Formula  Space group  System  experimental value  Functional  Remark  Ionization potential (IP) [eV]
Sn2SSe  Pmn21, no. 31  (100)-oriented surface, 6.2-Å-thick slab  -  hybrid DFT (HSE06)  -  5.4
half-Heusler YPtBi  -  (110)-oriented surface, 11.9-Å-thick slab  -  DFT (PBE)  -  3.6
tetragonal CuI  -  nanosheet, 1L  CuI (F-43m): ionisation energy 6 eV (photoemission threshold)  PBEsol+D3(BJ)  -  4.7
alpha-SnO  -  nanosheet, number of layers: 4  SnO (P4/nmm): ionisation energy 4.65 eV (film, p-type, measured in air, photoelectron spectroscopy in air)  r2SCAN+D3(BJ)  -  4.3
alpha-TiNBr  -  nanosheet, number of layers: 2  -  r2SCAN+rVV10  -  6.6
wurtzite MgTe  P63mc, no. 186  (10-10)-oriented surface, 16.0-Å-thick slab  -  DFT (PBEsol)  -  5.9
InAlSe2  -  sheet  -  DFT (r2SCAN)  doubtful  6.5
Au2O3  Fdd2  (010) surface, 12.8 Å film  -  PBE+D4  -  6.5
Ge2CO2  I-4m2, no. 119  nanosheet, 1L  -  PBE+D3  -  7.6
HfSSe  -  nanosheet  -  DFT (r2SCAN)  -  6.0
GaAs  -  (110)-oriented surface, 10.0-Å-thick slab  ionisation energy 5.49 eV ((110) face, photothreshold)  DFT (PBEsol)  -  5.0
CdTeMoO6  P-421m, no. 113  nanosheet, number of layers: 2  -  rVV10  -  8.1
α-quartz GeO2  P3221, no. 154  (0001)-oriented surface, 9.4-Å-thick slab  -  PBE+D3(BJ)  -  7.9
InSc2BN4  Cm, no. 8  (010)-oriented surface, 5.2-Å-thick slab  -  DFT (PBEsol)  doubtful: the cells may differ in a second way, such as a distortion that only some of them made, so their differences needn't come from the stated change  4.0
GeSiO4  Cmmm  (100) surface, 9.2 Å film  -  HSE06@PBE  -  9.2
AlInO3  P63/mmc, no. 194  (10-10)-oriented surface, 5.6-Å-thick slab  -  DFT (PBE)  -  6.1